First-principles data

Compound	System	Theory	Remark	Result
amorphous Si$_2$N$_2$O with NH$_2$, OH and NH surface densities of 1.7, 3.4 and 3.4 nm⁻², respectively	etch step (*NH)2(*O)Si(OH) + HF(g) → (*NH)2SiF(OH) + *OH (HF breaking the Si-O back bond, with a neighbouring group of the surface as the proton's relay), at the Si atom initially bonded to two O (1.62, 1.66 Å) and two N (1.70, 1.73 Å), 1.66 Å bond cleaved, 1.18 nm² surface cell	RPBE//r2SCAN+rVV10	r2SCAN+rVV10 missed its lab check on barriers; a higher saddle may lie on the way; its edge-sharing tetrahedra may be unusually reactive; one patch of a glass that a learned potential made; one site of one small amorphous model; the saddle covers only a later part of the step; the surface is metastable, as it has a lower form	activation barrier (from the adsorbed state) 2.27 eV; transition-state energy (relative to the separated reactants) 2.03 eV
MoI3 adsorbed on Si-terminated Mo5Si3(110)	-	r2SCAN+rVV10//rev-vdW-DF2	the same calculation in rev-vdW-DF2 missed its lab check on binding energies	harmonic free energy of adsorption at 10 Pa (200 °C) -4.16 eV; harmonic free energy of adsorption at 10 Pa (300 °C) -3.85 eV; harmonic free energy of adsorption at 10 Pa (400 °C) -3.54 eV
clean Mo(110) compared with amorphous SiO$_2$ with an OH density of 4.1 nm⁻²	initial uptake of MoCl5 after the inhibitor butylphosphonic acid (100 Pa; a layer with a one-molecule gap in each cell wherever it stays), p$_{precursor}$ = 10 Pa	transition-state theory on rev-vdW-DF2//r2SCAN+rVV10 (no better than guessing on published processes)	this method missed its lab check on sticking probabilities; first steps on ideal surfaces, not a film's selectivity; one patch of a glass that a learned potential made; the limits are for a further step that takes 1 s or no time; the slab has a lower form; this approach missed its lab check on selectivity	lower limit of log10 of the uptake rate on Mo(110) over that on SiO2 (250 °C) -4.3; upper limit of log10 of the uptake rate on Mo(110) over that on SiO2 (250 °C) 0.9
pristine Mo(110)	reaction PhSH → S* + C6H5* + H* (in which further bonds part too; PhSH = benzenethiol), surface cell area 1.12 nm², p = 10 Pa	transition-state theory on r2SCAN+rVV10	this method missed its lab check on sticking probabilities; other bonds change too; with estimated vibrations	log10 of the net rate per site in s⁻¹, ignoring competing reactions (150 °C) 4.4; log10 of the net rate per site in s⁻¹, ignoring competing reactions (250 °C) 4.3; log10 of the net rate per site in s⁻¹, ignoring competing reactions (350 °C) 4.3; log10 of the net rate per site in s⁻¹, ignoring competing reactions (450 °C) 4.3